Compound & System & Method & Remark & Polar displacement in the film's middle as a share of the bulk's (along the bulk's direction) [%] & Polar displacement of the cations relative to the anions in the film's middle (in-plane magnitude) [Å] & Polar displacement of the cations relative to the anions in the film's middle (toward the positive face) [Å] \\
\hline
a free-standing (111) film of 10 cation layers cut from polar orthorhombic (Pca21) Hf0.5Zr0.5O2 & polar axis c, Hf and Zr in alternate planes, bare & r2SCAN+rVV10 & not checked against measurements & 76 & 0.224 & 0.059 \\